Computed values

Q: What does rev-vdW-DF2//r2SCAN+rVV10 give for the etch step (*O)3Si(OH) + H2O(g) → (*O)2Si(OH)2 + *OH (H2O breaking the Si-O back bond, with a neighbouring group of the surface as the proton's relay) on amorphous SiO2 with 1.4 free OH per nm² (at the Si that starts bonded to O at 1.62, O at 1.64, O at 1.64 and O at 1.66 Å, whose 1.64 Å bond breaks, 1.45 nm² cell) (remark: r2SCAN+rVV10 missed its lab check on barriers; a higher saddle may lie on the way; one patch of a glass that a learned potential made; one site of one small amorphous model; other bonds change too; the barrier may be largely the molecule's release from another site; the surface is metastable, as it has a lower form)?
A: The Ea (from the adsorbed state) is 2.09 eV, the ETS (relative to separated reactants) is 1.12 eV and the reverse barrier is 1.92 eV.

Q: What does r2SCAN on HSE06 geometries give for the Zr-La pair (ZrHf–LaHf) in monoclinic hafnium dioxide (charge +2, spin 3/2, about C1 symmetry, nucleus: O with 2 Hf at 2.05 to 2.11 Å, 1 O at 2.10 Å and 1 La at 2.34 Å, 6.03 Å from the atom with the most spin)?
A: The ¹⁷O quadrupolar coupling constant CQ is -7.38 MHz and the Voronoi spin population of the atom is 0.460 electrons.